Calculated properties

When trigonal Zr2TiS4Se2 (P3m1) is calculated with HSE06+D3, the crystallographic density D_x is 4.160 g/cm³, the average nearest-neighbor distance is 2.539 angstrom, the unit-cell parameter a is 3.619 angstrom, the c-axis length is 18.18 angstrom and the mean bond length between the Zr site and its 6 nearest neighbours is 2.599 angstrom.